Computed values

- tetragonal Y2Pt2Bi (100) [No. 127], 15.8 Å thick: DFT (PBEsol) electron work function 3.35 eV
- ZrBi [P213], (001) surface, 8.6 Å film: r2SCAN meta-GGA electron work function 3.92 eV
- orthorhombic Au6Ag2Ge (010) [No. 65], 21.1 Å thick: DFT (PBEsol) electron work function 5.03 eV
- HfTi2C2 [R-3m], (11-20) surface, 6.3 Å film: HSE06 hybrid DFT electron work function 3.24 eV
- Mg4RhNi [I422], (100) surface, 12.4 Å film: r2SCAN+rVV10 electron work function 3.51 eV
- cubic VCr (111) [No. 227], 16.6 Å thick: r2SCAN meta-GGA electron work function 4.08 eV
- monoclinic Y2Pt6Al (001) [No. 12], 18.0 Å thick: r2SCAN+SOC electron work function 4.69 eV
- Ca2RhZn3, thin film exposing the (10-10) face, approximately 9 Å thick, indexed in the ordered unit cell, with Sr on the outermost Ca sites: HSE06 hybrid DFT electron work function 2.30 eV
- Be6NiZn [R-3m], (11-20) surface, 5.5 Å film: r2SCAN meta-GGA electron work function 5.03 eV
- orthorhombic Zr2Ag4Zn3 (001) [No. 69], 6.7 Å thick: DFT (PBEsol) electron work function 4.52 eV
- monoclinic HfZrS2Te2 [No. 10], ultrathin sheet, 3L: HISS+SOC electron work function 5.15 eV
- monoclinic PdNiAu2Sn6 (010) [No. 14], 6.4 Å thick: DFT (PBEsol) electron work function 4.23 eV